DFT results

DFT (r2SCAN) predicts that Cs3CuF6 (cesium copper fluoride) (space group P-1) has a largest atomic spin magnetic moment of 1.224 Bohr magnetons.

r2SCAN+D3(BJ) predicts that a 2D slab of VCdI4 (vanadium cadmium iodide) (space group C2/m) (2-layer stack) has a largest atomic spin magnetic moment of 2.788 Bohr magnetons.

hybrid DFT (HSE06) predicts that the (1 0 0) facet of Tl2MnSiSe4 (space group I-42m) (4.0-Å-thick slab) (remark: not the ground state) has a largest atomic spin magnetic moment of 4.559 Bohr magnetons.

GAM gives ScVO3 (scandium vanadium oxide) (space group Pnma) a largest atomic spin magnetic moment of 1.891 Bohr magnetons.

PBEsol+SOC predicts that LiLa2FeO6 (lithium lanthanum iron oxide) (space group R-3) (remark: not the ground state) has a largest atomic spin magnetic moment of 2.290 Bohr magnetons and a maximum absolute m_orb over all atomic sites of 0.001 Bohr magnetons.

hybrid DFT (HSE06) predicts that the (001) surface of FrVTe2 (space group C2/c) (5.6 Å film) has a largest atomic spin magnetic moment of 2.274 Bohr magnetons.

DFT (r2SCAN) gives Ti substituting for Sc in delafossite ScCuO2 (space group R-3m) (1 in 13) (remark: doubtful: the run may have ended in a false, metastable or unconverged electronic or spin state) a largest atomic spin magnetic moment of 0.701 Bohr magnetons.

hybrid DFT (HSE06) predicts that Cu3ZnF8 (copper zinc fluoride) (space group Cm) has a largest atomic spin magnetic moment of 0.875 Bohr magnetons.

WC predicts that molybdenum at the silicon position (MoSi) in Mg2SiO4 (space group Cmc2_1) (site fraction 1/6) (remark: doubtful: differences from other cells or methods may come from unequal k-meshes, smearings or other settings) has a largest atomic spin magnetic moment of 0.000 Bohr magnetons.

DFT (r2SCAN) predicts that Cs2CrHg2Br4 (cesium chromium mercury bromide) (space group I4/mmm) has a largest atomic spin magnetic moment of 3.622 Bohr magnetons.

hybrid DFT (HSE06) gives NaMnCl3 (sodium manganese chloride) (space group R-3) a largest atomic spin magnetic moment of 4.590 Bohr magnetons.

DFT (PBEsol) gives the (0 1 0) facet of HNiOCl (space group R3m) (4.9-Å-thick slab) (remark: doubtful: the result may have an error that comes from the set-up or the analysis) a largest atomic spin magnetic moment of 1.551 Bohr magnetons.

optB88-vdW+U gives GdScO3 (space group Pnma) a largest atomic spin magnetic moment of 6.840 Bohr magnetons.

optPBE-vdW gives the (1 1 0) facet of Fr2NaFeCl6 (francium sodium iron chloride) (space group Fm-3m) (7.3-Å-thick slab) a largest atomic spin magnetic moment of 3.832 Bohr magnetons.

SCAN+rVV10 gives CuSO3 (space group C2/m) a largest atomic spin magnetic moment of 0.620 Bohr magnetons.

hybrid DFT (HSE06) predicts that TaMo2ReSe8 (tantalum molybdenum rhenium selenide) (space group Pmm2) has a largest atomic spin magnetic moment of 0.444 Bohr magnetons.